Formula; Space group; Theory; Computed band gap [eV]
CsKRb2Li4Te4; I4mm; r2SCAN; 2.86